{"compound": "Mg5Ge", "space_group": "R32", "method": "PBE", "a-axis length [angstrom]": 5.431, "unit cell dimension c [angstrom]": 15.15, "crystallographic density Dx [g cm⁻³]": 2.500, "⟨dNN⟩ [angstrom]": 3.098, "separation of the closest pair of atoms [angstrom]": 3.097}
{"compound": "AgLiS", "space_group": "Cmcm", "system": "(100) surface, 6.8 Å film", "method": "PBE", "calculated energy gap [eV]": 1.83}